At the r2SCAN+rVV10 level, Li3Mn2BeP3 [Cm] shows a magnetization M of 0.00 μB per atom.

At the r2SCAN+U level, NaNiRuO4 [P-1] shows a magnetization M of 0.00 μB per atom.

According to GGA-PBE, TaOsBe2 [Fm-3m] has a magnetization M of 0.00 μB per atom.

According to GGA-PBE, ZnHfF6 [R-3] has a magnetization M of 0.00 μB per atom.

At the r²SCAN level, NaSrBO3 [P21/c] shows a magnetization M of 0.00 μB per atom.

According to r2SCAN+U, α-CoSO4 has a magnetization M of 0.00 μB per atom.

According to r²SCAN, PbMo3Se3 [P63/m] has a magnetization M of 0.00 μB per atom.

According to GGA-PBE, GdNbN2S [P3m1] has a magnetization M of 0.00 μB per atom.

According to r²SCAN, Li4UZrN4 [P-3m1] has a magnetization M of 0.20 μB per atom.

At the r²SCAN level, CuAuO2 [P21/c] shows a magnetization M of 0.00 μB per atom.

According to r2SCAN+rVV10, ordered HgSe0.25S0.75 [Pm] has a magnetization M of 0.00 μB per atom.

According to r2SCAN+U, Mn4O5(OH)3 [P1] has a magnetization M of 0.00 μB per atom.

According to r²SCAN, BaAc2Th2O8 [R-3m] has a magnetization M of 0.00 μB per atom.

According to r²SCAN, NaTlS2 [I4/mcm] has a magnetization M of 0.00 μB per atom.

According to GGA-PBE, SmNi3Sn2 [P6/mmm] (remark: 4f moments left out) has a magnetization M of 0.00 μB per atom.

According to r2SCAN+rVV10, Hg3IBr5 [P31m] has a magnetization M of 0.00 μB per atom.

At the r²SCAN level, VI2 [Pnma] shows a magnetization M of 1.00 μB per atom.

According to r²SCAN, ReIr3 [R-3] has a magnetization M of 0.00 μB per atom.

According to r2SCAN+rVV10, NaSnS2 [R-3m] has a magnetization M of 0.00 μB per atom.

At the r2SCAN+rVV10 level, Mn2ReCl7 [C2] (remark: the magnetic order is undecided) shows a magnetization M of 0.00 μB per atom.

According to r²SCAN, MgIrAl [Pnma] has a magnetization M of 0.00 μB per atom.

According to r²SCAN, Lu2YMg3 [P-3m1] has a magnetization M of 0.00 μB per atom.

According to r²SCAN, PbSn(BO3)2 [P-31c] has a magnetization M of 0.00 μB per atom.

According to r2SCAN+U, Rb4Ti3F13 [I-4m2] (remark: the magnetic order is undecided) has a magnetization M of 0.15 μB per atom.